First-principles data

Formula & Symmetry & Case & Method & Remark & Result \\
\hline
Ag$_2$Cu$_3$ & #12 & fixed Pd$_2$Cu$_3$ cell & r²SCAN & - & phonon-limited resistivity at 300 K 2 μΩ cm \\
Hg$_2$Zn$_4$S$_5$Se & #160 & (0001) in-plane biaxial strain of +2% & HSE & without LO-TO splitting & highest zone-center phonon frequency 328 cm-1 \\
ordered Hg$_{0.8}$Mg$_{0.2}$S$_{0.8}$Te$_{0.2}$ & #44 & - & HSE & - & mean electron effective mass 0.06 m_e \\
ScHfTi$_4$ & #174 & - & r2SCAN+SOC & - & volume 19 Å³/atom \\
Si$_3$CN$_4$ & #6 & - & GGA-PBEsol & doubtful & mean electronic relative permittivity 5.786; long-wavelength refractive index (mean over directions) 2.405 \\
MoCo & #123 & fixed MoIr cell & r2SCAN+SOC & - & net magnetic moment 0.8 μB/atom \\
Mg$_2$Zn$_4$Se$_5$Te & #156 & - & PET-OMat-S (machine-learned potential) & - & formation energy -0.8 eV/atom \\
LaYPtRh & Amm2 & - & HSE & - & computed band gap 0.0 eV \\